When Zn at the Σ3 (112)[1-10] symmetric tilt grain boundary in fcc Cu (substituting for Cu 2.5 Å from the boundary plane, one solute atom per 0.63 nm²) is calculated with DFT-r2SCAN (remark: this method missed its lab check), the ΔE<sub>seg</sub> (bulk Cu substitutional reference, negative = exothermic segregation) is -0.02 eV.